Computed values

Ru3Ta2La (#123) / DFT-r2SCAN / mean atoms-in-molecules (AIM) charge on La 1.04 e / mean atoms-in-molecules (AIM) charge on Ta 1.33 e / mean atoms-in-molecules (AIM) charge on Ru -1.23 e
ScLaSi4 (#55) / DFT-r2SCAN / mean atoms-in-molecules (AIM) charge on La 1.47 e / mean atoms-in-molecules (AIM) charge on Sc 1.45 e / mean atoms-in-molecules (AIM) charge on Si -0.73 e